Simulation summary

| formula | space group | system | theory | remark | result | measured |
|---|---|---|---|---|---|---|
| ordered Ba0.5Sr0.5LaCuS3 | No. 38 | - | WC | doubtful: it includes the strain energy of another functional's geometry | ΔH_mix relative to BaLaCuS3 (Cmcm) and SrLaCuS3 (Cmcm) 3.556 meV/atom | - |
| beta-InSe | - | - | r2SCAN+D3(BJ) | - | cell parameter a 4.020 Å; c lattice constant 17.03 Å | a = 4, c = 16.62 Å (β, exfoliated flakes, X-ray diffraction) |
| Cs2PoAt6(111) | No. 225 | thickness t = 20.7 Å | r2SCAN+D3(BJ) | doubtful: it includes the strain energy of another functional's geometry | surface energy γ 0.12 J/m^2 | - |
| Sc7As2Te2 | Imm2 | neutral Te vacancy (8-fold site), 33-atom cell, from the pure elements | PET-OMAD-S (machine-learned potential) | - | E_form 3.79 eV | - |
| Si(010) | No. 11 | hydrogen-terminated film, 9.6 Å thick | PET-MAD-S 1.6 (machine-learned potential) | - | surface energy γ relative to the bulk crystal and gas-phase H2 0.183 J/m^2 | - |
| Mg3HfNi4(110) | No. 123 | thickness t = 6.5 Å | MACE-MPA-0 (machine-learned potential) | - | surface energy γ 1.25 J/m^2 | - |
| Cr4SnS8(110) | No. 216 | thickness t = 10.6 Å | r²SCAN | - | magnetic moment 0.82 Bohr magnetons per atom | - |
| MgPbSSe(11-20) | No. 187 | thickness t = 6.0 Å | HSE | - | calculated direct band gap 1.179 eV | - |
| CrRh5 | No. 38 | - | HSE | - | calculated energy band gap 0.00 eV | - |
| HfPtAl(10-10) | No. 189 | thickness t = 6.1 Å | r²SCAN | - | average distance from each atom to its closest neighbor 2.624 Å; extent of the slab's atomic coordinates along the surface normal 4.608 Å; minimum distance between any two atoms 2.517 Å | - |
| In2Se(001) | No. 12 | thickness t = 12.2 Å | r²SCAN | doubtful: it includes the strain energy of another functional's geometry | surface energy γ 0.25 J/m^2 | - |
| Ni3Ge | I4/mmm | (100) surface, 7.2 Å film | SCAN+rVV10 | - | workfunction 4.94 eV | - |
| V4Cr3Ru | No. 47 | - | r²SCAN | - | ΔH_f -0.12 eV atom⁻¹ | - |
| BaGa2Ge2 | No. 164 | - | EV93 | - | electronic density of states near the Fermi level (within about 0.2 eV) 0.174 states/eV per atom | - |
| tetragonal PbTiO3 | - | Au_Ti, 1/8 substitution | PBEsol+U | - | total spin magnetic moment of the cell 0.904 Bohr magnetons; largest local magnetic moment (spin contribution) 0.425 Bohr magnetons | - |
| Mg3Ag2Ga9 | No. 71 | Li_Ag, doped with 25% lithium | r²SCAN | - | cell parameter a 4.262 Å; b-axis lattice constant 9.646 Å; c lattice constant 12.17 Å; ⟨d⟩ from the doped site to its 11 NNs 2.816 Å; relative variation of the volume per atom -0.861 % | - |